Calculated properties

GGA-PBEsol run on Al4In3P3As4 in R3m finished: lattice constant a = 4.083 Å, lattice constant c = 69.60 Å
GGA-PBE run on Y2TiNiO6 (yttrium titanium nickel oxide) in P21/c (remark: doubtful) finished: hole mass (harmonic mean over directions) = 1.228 m_e
r2SCAN+SOC run on PaSO in F-43m, sulfur-site arsenic (As_S), 1/8 substitution finished: density of states within about 0.4 eV of the Fermi level = 1.125 states/eV per atom
HSEsol run on ScGaAlN3 (scandium gallium aluminum nitride) in Imm2, (010) facet, 8.8 Å thick layer finished: electron affinity = 2.03 eV
GGA-PBE run on Mg2CdZn2S5 (magnesium cadmium zinc sulfide) in R3m, (11-20) facet, 3.9 Å thick layer (remark: doubtful: it includes the strain energy of another functional's geometry) finished: surface energy = 0.32 J/m²
GGA-PBE run on GeSiO4 in Pmn21, (100) surface, 8.3 Å film finished: electron affinity = 5.67 eV
GGA-PBEsol run on Si3Ge2Sn in P3m1, (11-20) surface, 8.1 Å film, hydrogen-capped finished: distance between the film's outermost nuclei other than H = 6.356 Å, shortest distance between two atoms other than H = 2.348 Å
PBE+rVV10L+U run on TiO in P-62m, (10-10) surface, 15.6 Å film (remark: doubtful: it includes the strain energy of another functional's geometry) finished: surface energy = 2.08 J/m²
MACE-MPA-0+D3(BJ) (machine-learned potential) run on Ga2PSb in Pmc21 finished: bulk modulus = 71 GPa
GGA-PBE run on InGaAl2N4 in I-4, (100) surface, 9.2 Å film finished: surface energy = 2.42 J/m²
MACE-MPA-0 (machine-learned potential) run on Zr3Co2Ni2Si5 (zirconium cobalt nickel silicide) in Pmm2, cobalt-site iron (Fe_Co) (next to 6 Si and 2 Zr), 1/4 substitution finished: substitution energy = 0.29 eV
r2SCAN+D3(BJ) run on BiSbSeTe2 in R3m, two-dimensional crystal, layer number N = 1 (remark: doubtful) finished: electron affinity = 4.25 eV
GGA-PBE run on silver sulfide in Cmcm finished: calculated widest gap near the Fermi level = 1.065 eV, calculated gap between filled and empty levels = 1.065 eV [expt.: Ag2S (low-temperature monoclinic, P21/c): band gap 1.0 eV (298 K)]
BLYP run on PtSi4 (platinum silicide) in P4/nbm, (101) facet, 5.4 Å thick layer (remark: doubtful) finished: density of states within about 0.2 eV of the Fermi level = 0.346 states/eV per atom
DFT-LDA run on demicheleite-(Br) (bismuth sulfobromide), neutral sulfur on the bromine site (S_Br), 24-atom supercell, elemental reference states (remark: doubtful: it includes the strain energy of another functional's geometry) finished: formation energy = 2.37 eV
WC run on (001)-oriented cadmium antimonide surface in Pbca, 8.5 Å thick layer finished: electron affinity = 3.81 eV
HSE06@PBE run on (110)-oriented chalcopyrite-type zinc tin phosphide surface, 7.9 Å thick layer finished: calculated smallest direct gap = 1.770 eV [expt.: bulk ZnSnP2 (chalcopyrite, I-42d): band gap 1.45 eV]
GGA-PBEsol run on (001)-oriented alpha-strontium disilicide surface, 9.7 Å thick layer finished: work function = 3.61 eV
GGA-PBE run on rubidium hexafluorostannate in P-3, neutral fluorine-site vacancy (V_F), 27-atom supercell finished: mean outward shift of the defect site's first shell of neighbours = -0.115 Å, largest shift of a host atom = 0.272 Å
GGA-PBEsol run on Rb3Cs3Cl3IBr2 in Cmm2 finished: lattice constant a = 5.816 Å, lattice constant b = 17.47 Å, lattice constant c = 8.279 Å
PET-OMat-S (machine-learned potential) run on GeSi2N4 in R3m finished: volume = 9.0 Å³ per atom
GGA-PBE run on InGa2As3 (indium gallium arsenide) in P3m1, neutral arsenic-site vacancy (V_As) (next to 1 Ga and 3 In), 24-atom supercell finished: mean outward shift of the defect site's first shell of neighbours = -0.187 Å, largest shift of a host atom = 0.376 Å
GGA-PBEsol run on W2NbTaS7O in Cm finished: formation energy = -0.89 eV per atom
SevenNet-l3i5 (machine-learned potential) run on GaAl3Te3Se in Immm finished: elastic Debye temperature = 271.3 K